[r2SCAN meta-GGA] WMnB in C2/m: 5d orbital population per W atom (occupied states) = 5.0, centre of gravity of the occupied W 5d states with respect to the Fermi energy = -3.40 eV, 3d orbital population per Mn atom (occupied states) = 5.7, centre of gravity of the occupied Mn 3d states with respect to the Fermi energy = -2.79 eV, 2p orbital population per B atom (occupied states) = 2.7, centre of gravity of the occupied B 2p states with respect to the Fermi energy = -5.54 eV
[r2SCAN meta-GGA] tetragonal Au5Cu4Mn in No. 123: 3d orbital population per Mn atom (occupied states) = 5.5, centre of gravity of the occupied Mn 3d states with respect to the Fermi energy = -3.44 eV, 3d orbital population per Cu atom (occupied states) = 9.8, centre of gravity of the occupied Cu 3d states with respect to the Fermi energy = -2.54 eV, 5d orbital population per Au atom (occupied states) = 9.7, centre of gravity of the occupied Au 5d states with respect to the Fermi energy = -4.87 eV
[r2SCAN meta-GGA] cubic AgGeMgPd in No. 216: 4p orbital population per Ge atom (occupied states) = 3.4, centre of gravity of the occupied Ge 4p states with respect to the Fermi energy = -3.58 eV
[r2SCAN+rVV10] orthorhombic SeSnTe in No. 62: 5s orbital population per Sn atom (occupied states) = 1.7, centre of gravity of the occupied Sn 5s states with respect to the Fermi energy = -6.77 eV, 5p orbital population per Sn atom (occupied states) = 2.0, 5s orbital population per Te atom (occupied states) = 1.9, centre of gravity of the occupied Te 5s states with respect to the Fermi energy = -11.54 eV, 5p orbital population per Te atom (occupied states) = 4.1